At the WC level, TaGaO4 (space group F-43m, cubic) shows an enthalpy of formation of -2.33 eV atom⁻¹.